Simulation summary

Crystal, Symmetry, Case, Functional, Electron affinity χ [eV]
(111)-oriented MgY₂Se₄ surface, "Fd3̄m, No. 227", "half a plane of Y termination above Mg, from the bulk band edges", r2SCAN+rVV10, 3.43
(101̄1)-oriented V₂Ba₃O₃S₄ surface, "P6₃, No. 173", "BaS termination above S, from the bulk band edges", r2SCAN, 3.85